Calculations on Ga10NiCoSc2 [P4/mmm, #123] with r2SCAN meta-GGA yield an average Bader volume per Sc atom of 11.0 Å3, an average Bader volume per Co atom of 13.7 Å3, an average Bader volume per Ni atom of 13.8 Å3 and an average Bader volume per Ga atom of 17.2 Å3.
With r2SCAN+rVV10, we obtain for La4PCl5 [C2/m] an average Bader volume per La atom of 24.0 Å3, an average Bader volume per P atom of 29.7 Å3 and an average Bader volume per Cl atom of 33.0 Å3.
With r2SCAN meta-GGA, we obtain for CoUB4 [Pbam, #55] an average Bader volume per U atom of 16.4 Å3, an average Bader volume per Co atom of 9.7 Å3 and an average Bader volume per B atom of 8.0 Å3.
With r2SCAN meta-GGA, we obtain for AlPdY [Pbcm, #57] an average Bader volume per Y atom of 16.3 Å3, an average Bader volume per Pd atom of 28.2 Å3 and an average Bader volume per Al atom of 15.3 Å3.